Calculated properties

* RuAl containing 1.5% tantalum in place of aluminum: GGA-PBE antiphase boundary energy on the glide plane 723 mJ/m², antiphase boundary energy on the cross-slip plane 989 mJ/m², change of the lattice constant by the solute 0.195 %, site-exchange energy 3.45 eV